Calculated properties

We ran RPBE//rev-vdW-DF2 on SiH3Cl(ad) → SiH3(ad) + Cl(ad) on Ni/Si-terminated NiSi(111) precovered with PF3 at 2.6 × 10¹⁴ cm⁻² (1.16 nm² cell) (remark: an adsorbed state may be short-lived; the reactant is unbound in this method, so this means little) and found that its activation barrier from the adsorbed reactant is 0.77 eV.
We ran transition-state theory on HSE06-D3(BJ)//r2SCAN+rVV10 on the reaction O-H* + MoO2Cl2 → O-MoO2Cl* + HCl (first ligand exchange) on hydroxylated wurtzite ZnO(10-10), with 3.0 terminal OH, 3.0 bridging OH and 3.0 H2O per nm² (1.34 nm² cell) (remark: r2SCAN+rVV10 missed its lab check on barriers; other bonds change too; the products lie above the transition state) and found that its log10 of the rate constant of crossing the barrier in s⁻¹ (from the adsorbed state, 100 °C) is 6.3, its log10 of the rate constant of crossing the barrier in s⁻¹ (from the adsorbed state, 200 °C) is 7.8, its log10 of the rate constant of crossing the barrier in s⁻¹ (from the adsorbed state, 300 °C) is 8.8 and its log10 of the rate constant of crossing the barrier in s⁻¹ (from the adsorbed state, 400 °C) is 9.5.
When an O atom (bonded to C and Hf; one of 3 alike) of intact adsorbed Hf(OEt)4 on amorphous Al2O3 bearing 7.2 OH groups per square nanometer (coverage 0.45 per nm²) is calculated with r2SCAN+rVV10 (remark: one small patch, and a learned potential made the glass; the surface is metastable, as it has a lower form; a bond of the surface opens), the bond length O-C is 1.41 Å, the bond length O-Hf is 2.00 Å and the height above the adsorbate-free surface's top heavy atom is 0.0 Å.
When a complex of a P-on-N substitution and a Mn-on-Ga substitution in GaN (charge +2, spin 1, about C3v symmetry, nucleus: Ga with 4 N at 1.94 to 1.98 Å, 4.82 Å from the atom with the most spin) is calculated with DD-PBE0 on HSE06 geometries (remark: the isotropic part lacks core polarization), the isotropic ⁶⁹Ga hyperfine coupling a is 1.05 MHz and the axial ⁶⁹Ga hyperfine coupling b (A∥ = a + 2b) is 0.33 MHz.
When polar orthorhombic (Pca21) ZrO2 with Y on 3.12% of the cation sites and V on 3.12% of the cation sites (stress-free, one quasi-random Zr30YVO64 cell, uniform polarization reversal through the tetragonal structure) is calculated with HSE06 on r2SCAN+rVV10 geometries (remark: not checked against measurements), the switching barrier is 21.0 meV per formula unit.
We ran HSE06 ΔSCF on r2SCAN+rVV10 geometries on a C atom (in C8H21N2Si; bonded to 3 H and C; one of 6 alike) of reacted SiH2(NHtBu)2 (split into C8H21N2Si (on Si) and H (on Si)) on unpassivated silicon (100) in the p(2×2) tilted-dimer structure (coverage 0.42 per nm²) (remark: its lab check passed, but had no case like this; other products may be lower) and found that its core-level C 1s binding energy (from the vacuum level of the adsorbate-free surface, calibrated to one measured line) is 289.99 eV.
When a complex of an O-on-N substitution and a C-on-N substitution in BN (space group #216) (charge +1, spin 1/2, about C1 symmetry) is calculated with DD-PBE0 on HSE06 geometries, the net spin on all the B atoms is 0.20 electrons, the net spin on all the C atoms is 0.35 electrons, the net spin on all the N atoms is 0.44 electrons and the net spin on all the O atoms is 0.00 electrons.
We ran r2SCAN meta-GGA on RuO2 (space group P42/mnm) (rutile-type structure, in shear on (110) along [001], other stresses relaxed) (remark: run without spin, though a magnetic state lies lower at the highest stress; past the first instability in r2SCAN) and found that its shortest Ru-O distance (among the unstrained crystal's neighbours, at the highest stress) is 1.86 Å and its longest Ru-O distance (among the unstrained crystal's neighbours, at the highest stress) is 2.11 Å.